First-principles data

crystal, space group, case, experiment, theory, remark, result
triclinic NbVO5 (niobium vanadium oxide), #1, "neutral missing oxygen atom (next to 1 Nb and 2 V), 28-atom supercell", -, DFT-PBE, -, net spin moment of the cell 1.999 μB; largest spin moment on one atom 0.798 μB
trigonal Sn2GeSeTe2, #156, "(11-20) face, 4.3 Å thick layer", -, DFT-PBE, -, electron affinity 3.84 eV
CoNiO2, R-3m, -, -, DFT-PBE, -, lattice constant a 2.912 Å; lattice constant c 15.14 Å
B1 indium mononitride, -, "(001) face, 7.1 Å thick layer", -, DFT-PBEsol, doubtful: it includes the strain energy of another functional's geometry, surface energy 0.96 J/m2
cubic cobalt metal, #225, "substitutional ruthenium impurity, 12.5% Ru doping", -, DFT-PBE, doubtful, change in volume per atom 4.508 %
trigonal Ge2Sn, #156, "indium replacing tin (site 2 of 2), 1 of 8 replaced", -, DFT-PBE, -, substitution energy 0.24 eV
orthorhombic W2Si3Ge, #38, -, -, DFT-PBEsol, -, volume 13.8 Å³/atom
tetragonal ScAlN2 (scandium aluminum nitride), #123, "(110) face, 4.3 Å thick layer", -, DFT-HSE06, -, calculated smallest direct gap 2.042 eV
SiWN2, P3m1, -, -, MACE-MPA-0 (machine-learned potential), -, volume 10.4 Å³/atom
tetragonal calcium difluoride, #139, "oxygen replacing fluorine, 25% O doping, -2% biaxial strain in the (001) plane", -, DFT-PBEsol, -, net spin moment of the cell 1 μB; largest spin moment on one atom 0.682 μB
hexagonal boron nitride, #187, "nanosheet, 4-layer stack", "BN (cubic, F-43m): electron affinity -0.3 eV", DFT (LDA), doubtful, electron affinity 1.95 eV
hexagonal molybdenum mononitride, #194, "tungsten replacing molybdenum (site 1 of 2), biaxial ε∥ = -0.8% on (0001), doping level 1/16", -, DFT (LDA), doubtful: it includes the strain energy of another functional's geometry, substitution energy 0.24 eV